Computed values

| formula | space group | system | method | remark | result |
|---|---|---|---|---|---|
| zirconium ditelluride | P-3m1 | free-standing 2D crystal, thickness of 4 layers | DFT (LDA) | - | density of states within about 0.2 eV of the Fermi level 0.342 states/eV per atom |
| Co2MoB4 | Immm | (100)-oriented surface, t_film = 7.6 Å | DFT (r2SCAN) | doubtful: it includes the strain energy of another functional's geometry | surface energy 3.18 J/m² |
| SnSi5Ge6 | P3m1 | In_Sn center, 1 of 4 replaced | hybrid DFT (HSE06) | doubtful | net spin moment of the cell 0.000 μB; largest spin moment on one atom 0.000 μB |
| TiHf2C3 | P-3m1 | - | DFT (PBE) | - | density of states within about 0.4 eV of the Fermi level 0.152 states/eV per atom |